Computed values

Janus SnSSe (P3m1, no. 156), 2D slab, 3 layers by PBE+D3(BJ) => energy of cleavage 0.36 J/m2
(1 1 0)-oriented ordered Cs0.5K0.5F surface (P4/mmm, no. 123), 8.6 Å film by r2SCAN+D3(BJ) => E_vac − E_CBM 0.35 eV
PtNiSi2 (Pmn21), (100) surface, 7.0 Å film by PET-OMat-S (machine-learned potential) => surface energy 1.51 J/m2
(1 0 0)-oriented sodium tantalum oxide surface (Cmcm, no. 63), 7.2 Å film by MS2 => E_vac − E_CBM 3.39 eV
Ga4SeS3 (Cm) by r2SCAN+rVV10 (remark: doubtful) => conduction-band effective mass 0.25 mₑ
InAlO3 (R3c, no. 161), substitutional zinc impurity at the aluminum site, 1 in 8 by PET-OMat-S (machine-learned potential) => substitution energy E_sub 4.83 eV
BaCuF4 (Cmc21, no. 36), neutral vacancy on the barium sublattice, 24-atom cell, from the pure elements by SevenNet-0 (machine-learned potential) => defect formation enthalpy ΔH_f 9.60 eV
MgZn4O5 (R3m), neutral O vacancy (site 4 of 5), 30-atom cell, from the pure elements by PBE+D4 (remark: doubtful: it includes the strain energy of another functional's geometry) => defect formation enthalpy ΔH_f 3.83 eV